{"compound": "Ag2Ga3 intermetallic", "space_group": "P-3m1, #164", "method": "MACE-MPA-0 (machine-learned potential)", "Voigt–Reuss–Hill shear modulus [GPa]": 4.91, "VRH-averaged elastic modulus E [GPa]": 14.33, "elastic stiffness coefficient c11 [GPa]": 66.57, "elastic stiffness coefficient c12 [GPa]": 55.26, "elastic stiffness coefficient c13 [GPa]": 51.16, "elastic stiffness coefficient c33 [GPa]": 74.40}
{"compound": "sodium tetrafluoroantimonate(III) (NaSbF4)", "space_group": "R-3m, #166", "method": "PET-MAD-S 1.6+D3(BJ) (machine-learned potential)", "Voigt–Reuss–Hill shear modulus [GPa]": 29.92, "VRH-averaged elastic modulus E [GPa]": 76.82, "elastic stiffness coefficient c11 [GPa]": 119.3, "elastic stiffness coefficient c12 [GPa]": 53.05, "elastic stiffness coefficient c13 [GPa]": 34.35, "elastic stiffness coefficient c33 [GPa]": 73.70}
{"compound": "AuGaAlP3 (gold gallium aluminum phosphide)", "space_group": "P3m1, #156", "method": "PET-OMat-S (machine-learned potential)", "Voigt–Reuss–Hill shear modulus [GPa]": 28.27, "VRH-averaged elastic modulus E [GPa]": 75.76, "elastic stiffness coefficient c11 [GPa]": 125.7, "elastic stiffness coefficient c12 [GPa]": 56.56, "elastic stiffness coefficient c13 [GPa]": 52.15, "elastic stiffness coefficient c33 [GPa]": 136.6}
{"compound": "Al3AsSb2", "space_group": "Imm2", "method": "PET-MAD-S 1.6 (machine-learned potential)", "Voigt–Reuss–Hill shear modulus [GPa]": 31.65, "VRH-averaged elastic modulus E [GPa]": 79.76, "Poisson's ratio (Hill)": 0.260, "Vickers hardness H_V from an empirical formula [GPa]": 4.779, "speed of sound (longitudinal, polycrystalline) [km s⁻¹]": 4.901, "polycrystalline transverse sound velocity [km s⁻¹]": 2.791}
{"compound": "tin(II) oxide (SnO)", "space_group": "Fm-3m, #225", "method": "PBEsol+U", "Voigt–Reuss–Hill shear modulus [GPa]": 30.17, "VRH-averaged elastic modulus E [GPa]": 82.72, "elastic stiffness coefficient c11 [GPa]": 143.6, "elastic stiffness coefficient c12 [GPa]": 82.95, "elastic stiffness coefficient c13 [GPa]": 92.41, "elastic stiffness coefficient c33 [GPa]": 137.2}
{"compound": "Zr2NO", "space_group": "R-3m", "method": "SevenNet-0 (machine-learned potential)", "Voigt–Reuss–Hill shear modulus [GPa]": 48.28, "VRH-averaged elastic modulus E [GPa]": 134.2, "elastic stiffness coefficient c11 [GPa]": 278.1, "elastic stiffness coefficient c12 [GPa]": 170.6, "elastic stiffness coefficient c13 [GPa]": 176.5, "elastic stiffness coefficient c33 [GPa]": 228.4}
{"compound": "calcium titanium trioxide (CaTiO3)", "space_group": "Pm-3m, #221", "system": "on the lattice of SrTiO3", "lab value": "unstrained CaTiO3 (perovskite, Pnma): shear modulus = 104 GPa, Poisson's ratio = 0.25", "method": "PET-MAD-S 1.6 (machine-learned potential)", "Voigt–Reuss–Hill shear modulus [GPa]": 100.9, "VRH-averaged elastic modulus E [GPa]": 249.1, "elastic stiffness coefficient c11 [GPa]": 299.4, "elastic stiffness coefficient c12 [GPa]": 84.32, "elastic stiffness coefficient c44 [GPa]": 96.76, "Poisson's ratio (Hill)": 0.234}
{"compound": "B2AlSb3", "space_group": "C2221, #20", "method": "DFT-PBEsol", "Voigt–Reuss–Hill shear modulus [GPa]": 54.11, "VRH-averaged elastic modulus E [GPa]": 132.8, "Poisson's ratio (Hill)": 0.227, "Vickers hardness H_V from an empirical formula [GPa]": 8.171, "speed of sound (longitudinal, polycrystalline) [km s⁻¹]": 5.332}
{"compound": "zinc-blende Si0.5Ge0.5", "method": "DFT-PBE", "Voigt–Reuss–Hill shear modulus [GPa]": 55.32, "VRH-averaged elastic modulus E [GPa]": 133.1, "energy relative to the P3m1 phase [meV/atom]": -1.08, "Poisson's ratio (Hill)": 0.203, "Vickers hardness H_V from an empirical formula [GPa]": 8.353}
{"compound": "LiSrTiH6", "space_group": "F-43m", "method": "PET-OMat-S (machine-learned potential)", "Voigt–Reuss–Hill shear modulus [GPa]": 21.19, "VRH-averaged elastic modulus E [GPa]": 53.18, "elastic stiffness coefficient c11 [GPa]": 63.98, "elastic stiffness coefficient c12 [GPa]": 22.23, "elastic stiffness coefficient c44 [GPa]": 21.40, "Poisson's ratio (Hill)": 0.255}
{"compound": "LiSbSe2", "space_group": "Cmme, #67", "method": "PET-OMat-S (machine-learned potential)", "Voigt–Reuss–Hill shear modulus [GPa]": 25.17, "VRH-averaged elastic modulus E [GPa]": 64.00, "ω_max(Γ) of the simulation cell [cm⁻¹]": 236.5, "total-energy difference E − E(ordered I41/amd) [meV/atom]": 3.721, "Poisson's ratio (Hill)": 0.271, "speed of sound (longitudinal, polycrystalline) [km s⁻¹]": 3.979}
{"compound": "calcite-type InBO3", "space_group": "R-3c", "method": "r2SCAN+rVV10", "Voigt–Reuss–Hill shear modulus [GPa]": 78.17, "VRH-averaged elastic modulus E [GPa]": 204.8, "elastic stiffness coefficient c11 [GPa]": 344.6, "elastic stiffness coefficient c12 [GPa]": 148.5, "elastic stiffness coefficient c13 [GPa]": 124.0}